First-principles data

U2CoS5 in C2/c; PBEsol+SOC (remark: doubtful); magnetic moment per atom: 0.30 μB per atom
TaS2 in Fmm2, No. 42, optimized from a Cmm2 structure; PET-OMat-S (machine-learned potential) (remark: doubtful: it includes the strain energy of another functional's geometry); relative total energy (Fmm2 phase taken as zero): 0.040 meV/atom
C2Cl4N3P in Cmcm, No. 63, under 0.5 GPa; MS0; calculated minimum vertical band gap: 4.147 eV
Ga4SSe3Te2 in R3m, No. 160; vdW-DF-cx; density of states N(E) averaged over approximately E_F ± 0.2 eV: 0.265 states/eV per atom
HgSnBi2 in Fm-3m, No. 225; DFT-r2SCAN; density of states N(E) averaged over approximately E_F ± 0.4 eV: 0.555 states/eV per atom
BaPb2Hf3O9 in Cmmm, No. 65; DFT-PBEsol; heat of formation: -2.90 eV per atom
Rb2AgTlF6 in C2/m, No. 12, under uniaxial strain of +1% in the [100] direction; GLLB-SC; calculated VBM–CBM gap: 3.18 eV
Pb6CdSTe6 in R3m, No. 160; DFT-r2SCAN; directional harmonic mean hole mass ⟨1/m_h*⟩⁻¹: 0.225 m₀